Computed values

r²SCAN+rVV10 predicts that Cs2NaAlH6 [Fm-3m] has a magnetic moment per atom of 0.0 Bohr magnetons per atom.
r²SCAN+D4 predicts that tetragonal BiPtI [P4/nmm, No. 129] has a volume per atom of 29 Å³/atom.
PBEsol, at 300 K with vibrations gives PaPtIn [F-43m] a finite-temperature volume V at 300 K (DFT-PBEsol, vibrations included) of 24.07 Å³/atom.
r2SCAN gives hexagonal ZrCuBe [P63/mmc, No. 194] a formation enthalpy of -0.1 eV atom⁻¹.
r2SCAN gives tetragonal BaCdSnAs [P4/nmm, No. 129] (wavelength: 1550, thickness: 10) a b* color value (+ yellow, − blue) of -7, a metric chroma (C*) of 8, a fraction of incident solar radiation absorbed by a flat surface of 55 %, a visible light transmittance of a film 10 nm thick of 50 %, a bandwidth of hyperbolic dispersion of 0.99 eV and a ΔR between polarizations at 1550 nm of 48 points.
r²SCAN+rVV10 predicts that triclinic Nb2Se3Cl4 [P1, No. 1] has a ρ of 4.14 g/cc, an energy above the convex hull of competing phases of 22 meV per atom and a cohesive energy (E_coh) of 4.24 eV atom⁻¹.
r2SCAN gives hexagonal Na6MgO4 [P63mc, No. 186] a volume per atom of 13 Å³/atom.
r2SCAN gives trigonal BaCoIO6 [P312, No. 149] a volume per atom of 14 Å³/atom.